Crystal & Space group & Functional & Bulk elastic modulus [GPa] \\
\hline
Ga2AlP2Sb & Imm2 & PET-MAD-S 1.6 (machine-learned potential) & 67 \\